According to HSE06, Cr replacing Si (Cr_Si) in zinc-blende Si0.5Ge0.5 (an ordered alloy, charge 0, spin 1, about Td symmetry, nucleus: Cr with 4 Ge at 2.48 Å, part of the defect and with the most spin) (remark: transition-metal guests' couplings missed their lab check; may be spin-contaminated; the orbital term is left out, and may be large) has an A_iso(⁵³Cr) of 13.3 MHz and a chromium-53 anisotropic hyperfine coupling T (A∥ = a_iso + 2T) of 0.00 MHz.